A Zn atom (bonded to 4 O; 2.97 Å from the defect) at an O vacancy (charge +2; the missing O was bonded to 1 In, 2 Ga and 1 Zn; nearest metals In at 2.0 Å, Ga at 2.3 Å, Zn at 2.4 Å, Ga at 2.4 Å and In at 2.7 Å) in amorphous In-Ga-Zn-O (In:Ga:Zn = 1:3:2) was studied in DFT (r2SCAN) (remark: not checked against measurements; a learned potential made the glass; includes a lasting rearrangement of the glass; without the cell's charged background, about 0.2 eV higher per unit of positive charge; with the core hole its sign may differ), where its initial-state Zn 1s core-level binding energy shift relative to the Zn average in the defect-free film equals 0.08 eV and its initial-state contribution to the Zn 1s binding energy shift, referenced to the same atom with no defect present equals -0.10 eV.
A Zn atom (bonded to 4 O and 1 H; to 5 O without the defect; 2.13 Å from the defect) at an O vacancy holding two H (charge 0; as two H on metals; the missing O was bonded to 1 In and 3 Zn; nearest metals In at 2.0 Å, Zn at 2.1 Å, Zn at 2.1 Å, Zn at 2.3 Å and In at 3.3 Å) in amorphous oxide of In and Zn in the atomic ratio 1:3 was studied in DFT (r2SCAN) (remark: not checked against measurements; a learned potential made the glass; with the core hole its sign may differ), where its initial-state Zn 1s core-level binding energy shift relative to the Zn average in the defect-free film equals 0.06 eV and its initial-state contribution to the Zn 1s binding energy shift, referenced to the same atom with no defect present equals 0.42 eV.
Within DFT (r2SCAN), a Zn atom (bonded to 4 O; 3.07 Å from the defect) at an O vacancy holding two H (charge 0; as two H on metals; the missing O was bonded to 1 Ga and 3 Zn; nearest metals Ga at 1.8 Å, Zn at 2.1 Å, Zn at 2.2 Å, Zn at 3.1 Å and Zn at 3.2 Å) in amorphous oxide of Ga and Zn in the atomic ratio 1:2 (remark: not checked against measurements; a learned potential made the glass; includes a lasting rearrangement of the glass; with the core hole its sign may differ) is found to have an initial-state Zn 1s core-level binding energy shift relative to the Zn average in the defect-free film of 0.34 eV and an initial-state contribution to the Zn 1s binding energy shift, referenced to the same atom with no defect present of 0.29 eV.
Within DFT (r2SCAN), a Zn atom (bonded to 4 O; 3.92 Å from the defect) at interstitial H (charge -1; as a hydroxyl; nearest metals Ga at 2.2 Å, Ga at 2.5 Å, Zn at 2.6 Å, Zn at 2.6 Å and Zn at 2.9 Å) in amorphous oxide of Ga and Zn in the atomic ratio 1:5 (remark: not checked against measurements; a learned potential made the glass; it may ionize in a larger cell; metals trap two of the electrons, and in HSE06 such forms are almost never as stable as charge +1; without the cell's charged background, about 0.2 eV higher per unit of positive charge; with the core hole its sign may differ) is found to have an initial-state Zn 1s core-level binding energy shift relative to the Zn average in the defect-free film of 0.01 eV and an initial-state contribution to the Zn 1s binding energy shift, referenced to the same atom with no defect present of -0.01 eV.
Within DFT (r2SCAN), a Zn atom (bonded to 5 O; to 4 O without the defect; 3.73 Å from the defect) at interstitial H (charge +1; as a hydroxyl; nearest metals Zn at 2.3 Å, Zn at 2.4 Å, Zn at 2.5 Å, Zn at 2.5 Å and Zn at 2.8 Å) in amorphous oxide of In and Zn in the atomic ratio 1:5 (remark: not checked against measurements; a learned potential made the glass; without the cell's charged background, about 0.2 eV higher per unit of positive charge; with the core hole its sign may differ) is found to have an initial-state Zn 1s core-level binding energy shift relative to the Zn average in the defect-free film of -0.04 eV and an initial-state contribution to the Zn 1s binding energy shift, referenced to the same atom with no defect present of 0.03 eV.
Within DFT (r2SCAN), a Zn atom (bonded to 4 O; 3.45 Å from the defect) at an O vacancy holding one H (charge +1; as H on metal; the missing O was bonded to 2 Ga and 1 Zn; nearest metals Ga at 1.8 Å, Ga at 2.7 Å, Zn at 3.0 Å, Zn at 3.5 Å and Ga at 3.6 Å) in amorphous oxide of Ga and Zn in the atomic ratio 1:1 (remark: not checked against measurements; a learned potential made the glass; without the cell's charged background, about 0.2 eV higher per unit of positive charge; with the core hole its sign may differ) is found to have an initial-state Zn 1s core-level binding energy shift relative to the Zn average in the defect-free film of -0.15 eV and an initial-state contribution to the Zn 1s binding energy shift, referenced to the same atom with no defect present of -0.01 eV.
Within DFT (r2SCAN), a Zn atom (with a share of the trapped electrons; neighbours O at 1.98, 2.02 and 2.06 Å; nearest metal In at 2.71 Å; 1.79 Å from the defect) at an O vacancy with one H 3.9 Å away (charge -1; as H on metal; the missing O was bonded to 1 In and 3 Zn; the metals nearest to the vacant site are In at 1.7 Å, Zn at 1.8 Å, In at 2.4 Å, In at 2.5 Å and Zn at 3.2 Å) in amorphous In-Zn oxide (In:Zn = 1:2) (remark: not checked against measurements; a learned potential made the glass; it may ionize in a larger cell; metals trap two of the electrons, and in HSE06 such forms are almost never as stable as charge +1; includes a lasting rearrangement of the glass; without the cell's charged background, about 0.2 eV higher per unit of positive charge; with the core hole its sign may differ) is found to have an initial-state Zn 1s core-level binding energy shift relative to the Zn average in the defect-free film of 0.87 eV and an initial-state contribution to the Zn 1s binding energy shift, referenced to the same atom with no defect present of 0.63 eV.
A Zn atom (bonded to 4 O; 2.43 Å from the defect) at interstitial H (charge +1; as a hydroxyl; nearest metals Zn at 2.4 Å, In at 2.5 Å, Zn at 2.7 Å, In at 2.7 Å and Ga at 3.0 Å) in amorphous In-Ga-Zn-O (In:Ga:Zn = 2:1:3) was studied in DFT (r2SCAN) (remark: not checked against measurements; a learned potential made the glass; includes a lasting rearrangement of the glass; without the cell's charged background, about 0.2 eV higher per unit of positive charge; with the core hole its sign may differ), where its initial-state Zn 1s core-level binding energy shift relative to the Zn average in the defect-free film equals 0.01 eV and its initial-state contribution to the Zn 1s binding energy shift, referenced to the same atom with no defect present equals 0.08 eV.
A Zn atom (with a share of the trapped electrons; neighbours O at 1.85, 1.85 and 1.99 Å; nearest metal Ga at 2.83 Å; 2.65 Å from the defect) at an O vacancy (charge 0; the missing O was bonded to 4 Zn; nearest metals Zn at 1.6 Å, Zn at 1.8 Å, Zn at 1.9 Å, Zn at 2.6 Å and Ga at 3.5 Å) in amorphous In-Ga-Zn-O (In:Ga:Zn = 1:3:6) was studied in DFT (r2SCAN) (remark: not checked against measurements; a learned potential made the glass; with the core hole its sign may differ), where its initial-state Zn 1s core-level binding energy shift relative to the Zn average in the defect-free film equals 0.71 eV and its initial-state contribution to the Zn 1s binding energy shift, referenced to the same atom with no defect present equals 0.65 eV.
A Zn atom (bonded to 4 O; 3.48 Å from the defect) at interstitial H (charge -1; as H on metal; nearest metals Zn at 1.7 Å, In at 1.9 Å, Zn at 2.2 Å, Zn at 3.3 Å and Zn at 3.3 Å) in amorphous In-Ga-Zn-O (In:Ga:Zn = 5:1:6) was studied in DFT (r2SCAN) (remark: not checked against measurements; a learned potential made the glass; usually not the lowest form at this charge; without the cell's charged background, about 0.2 eV higher per unit of positive charge; with the core hole its sign may differ), where its initial-state Zn 1s core-level binding energy shift relative to the Zn average in the defect-free film equals -0.03 eV and its initial-state contribution to the Zn 1s binding energy shift, referenced to the same atom with no defect present equals -0.23 eV.
Within DFT (r2SCAN), a Zn atom (bonded to 4 O; 3.85 Å from the defect) at interstitial H (charge -1; as H on metal; nearest metals In at 1.8 Å, In at 2.2 Å, Zn at 2.4 Å, Ga at 3.1 Å and Ga at 3.3 Å) in amorphous InGaZnO4 (remark: not checked against measurements; a learned potential made the glass; usually not the lowest form at this charge; includes a lasting rearrangement of the glass; without the cell's charged background, about 0.2 eV higher per unit of positive charge; with the core hole its sign may differ) is found to have an initial-state Zn 1s core-level binding energy shift relative to the Zn average in the defect-free film of 0.03 eV and an initial-state contribution to the Zn 1s binding energy shift, referenced to the same atom with no defect present of -0.10 eV.